crystal  space group  case  theory  remark  result
Mg3ZnO4  P-6m2  +1.5% biaxial strain in the (0001) plane  r²SCAN  -  strain energy 3.693 meV per atom; ⟨σ_∥⟩ (tension positive) 3.644 GPa
Cs2K2Mg4SbAs3  I4mm  -0.75% biaxial strain in the (001) plane  r²SCAN  -  strain energy 0.591 meV per atom; ⟨σ_∥⟩ (tension positive) -0.411 GPa
ZB gallium(III) arsenide  -  +0.75% shear, axes [110] and [001]  PET-OMat-S (machine-learned potential)  -  strain energy 0.238 meV per atom; tangential stress 0.395 GPa
full-Heusler TaFe2Al  Fm-3m  +0.8% biaxial strain in the (110) plane  GGA-PBEsol  -  strain energy 2.290 meV per atom; ⟨σ_∥⟩ (tension positive) 3.754 GPa
orthorhombic H2HgNCl  Pmma, No. 51  +1% strain along [010], no Poisson relaxation  MACE-MPA-0+D3(BJ) (machine-learned potential)  -  strain energy 0.216 meV per atom; uniaxial stress σ (positive in tension) 0.441 GPa
monoclinic Al2RbCsS4  C2, No. 5  ε_[010] = -3%, uniaxial  GGA-PBEsol  -  strain energy 1.628 meV per atom; uniaxial stress σ (positive in tension) -0.606 GPa
Rb3CuI2  Immm  +1.5% biaxial strain in the (001) plane  r²SCAN  -  strain energy 1.184 meV per atom; ⟨σ_∥⟩ (tension positive) 0.252 GPa
D03 trimanganese silicide  -  ε_[001] = -1.2%, uniaxial  r²SCAN  doubtful  strain energy 1.187 meV per atom; uniaxial stress σ (positive in tension) -2.995 GPa
α-lead monoxide  -  ε_[100] = +1.6%, uniaxial  LDA  -  strain energy 0.172 meV per atom; uniaxial stress σ (positive in tension) 0.178 GPa
LiNbO3-type zinc metagermanate  R3c, No. 161  +3.6% shear, axes [1-100] and [11-20]  GGA-PBEsol  -  strain energy 4.361 meV per atom; tangential stress 4.054 GPa
trigonal Al3GaN4  P3m1, No. 156  ε_[0001] = +0.75%, uniaxial  r²SCAN  -  strain energy 0.662 meV per atom; uniaxial stress σ (positive in tension) 2.683 GPa
zinc-blende BeSe  F-43m  -1.6% biaxial strain in the (110) plane  PET-OMat-S (machine-learned potential)  -  strain energy 4.857 meV per atom; ⟨σ_∥⟩ (tension positive) -2.870 GPa
alpha-silver gallate  -  +6.75% shear, axes [1-100] and [11-20]  WC  -  strain energy 13.19 meV per atom; tangential stress 5.158 GPa
rhombohedral NbRb3SeTe3  R3m, No. 160  under biaxial strain of -1.2% in the (0001) plane  LDA  -  strain energy 1.007 meV per atom; ⟨σ_∥⟩ (tension positive) -0.303 GPa
tetragonal Ga2AgNaTe4  I-4, No. 82  under biaxial strain of -1.5% in the (001) plane  WC  -  strain energy 1.363 meV per atom; ⟨σ_∥⟩ (tension positive) -0.463 GPa
monoclinic CdCu2SiSSe3  Cm, No. 8  ε_[100] = +1.6%, uniaxial  r²SCAN  -  strain energy 1.290 meV per atom; uniaxial stress σ (positive in tension) 1.192 GPa
zinc blende ZnTe  -  +4.5% shear, axes [110] and [001]  r²SCAN  -  strain energy 6.082 meV per atom; tangential stress 1.515 GPa
tetragonal bismuth oxytelluride  I4/mmm, No. 139  under biaxial strain of -1.6% in the (001) plane  MACE-MPA-0 (machine-learned potential)  -  strain energy 5.374 meV per atom; ⟨σ_∥⟩ (tension positive) -2.651 GPa
orthorhombic BaAsF  Cmcm, No. 63  +2% biaxial strain parallel to (001), zero out-of-plane strain  HSEsol+SOC  -  strain energy 6.489 meV per atom; ⟨σ_∥⟩ (tension positive) 2.087 GPa
monoclinic Bi3SbS3Te3  Pm, No. 6  ε_[010] = -1.6%, uniaxial  SevenNet-0+D3(BJ) (machine-learned potential)  -  strain energy 0.793 meV per atom; uniaxial stress σ (positive in tension) -0.542 GPa
rhombohedral barium titanium oxide  -  under biaxial strain of +2.4% in the (0001) plane  GGA-PBEsol  -  strain energy 13.88 meV per atom; ⟨σ_∥⟩ (tension positive) 6.860 GPa
cubic dicopper oxide  Pn-3m, No. 224  +1.5% shear, axes [110] and [001]  LDA  -  strain energy -0.040 meV per atom; tangential stress -0.126 GPa
hexagonal GaInSSe  P63mc, No. 186  +1.5% shear, axes [1-100] and [0001]  r2SCAN+D3(BJ)  -  strain energy 0.155 meV per atom; tangential stress 0.128 GPa
rhombohedral Ca4As2BrI  R-3m, No. 166  +1.5% shear, axes [11-20] and [1-100]  LDA  -  strain energy 0.548 meV per atom; tangential stress 0.425 GPa
orthorhombic gallium(I) chloride  Cmcm, No. 63  ε_[001] = +1.6%, uniaxial  rVV10  -  strain energy 0.769 meV per atom; uniaxial stress σ (positive in tension) 0.562 GPa
wurtzite cadmium(II) selenide  P63mc, No. 186  under biaxial strain of -1.5% in the (11-20) plane  GGA-PBEsol  -  strain energy 2.778 meV per atom; ⟨σ_∥⟩ (tension positive) -0.972 GPa
In3Al2P2Sb3  R3m  -1.5% biaxial strain in the (0001) plane  GAM  -  strain energy 4.622 meV per atom; ⟨σ_∥⟩ (tension positive) -1.611 GPa
tetragonal Ga3AgBa  I4mm, No. 107  under biaxial strain of +1.6% in the (001) plane  GGA-PBEsol  doubtful  strain energy 2.492 meV per atom
β-cristobalite silicon dioxide  I-42d, No. 122  ε_[100] = +2%, uniaxial  non-SCC DFTB (tight binding)  -  strain energy 1.065 meV per atom; uniaxial stress σ (positive in tension) 1.221 GPa
CuAl  Pm-3m  +0.8% biaxial strain in the (001) plane  BEEF-vdW  doubtful: the k-mesh, or the interpolation on it, may be too coarse  strain energy -1.991 meV per atom; ⟨σ_∥⟩ (tension positive) -2.726 GPa
trigonal Al2InN3  P3m1, No. 156  ε_[0001] = +2%, uniaxial  r2SCAN-L  -  strain energy 5.058 meV per atom; uniaxial stress σ (positive in tension) 7.030 GPa
tetragonal SnPbSe2  P4/mmm, No. 123  under biaxial strain of -0.8% in the (001) plane  LDA  -  strain energy 1.925 meV per atom; ⟨σ_∥⟩ (tension positive) -1.358 GPa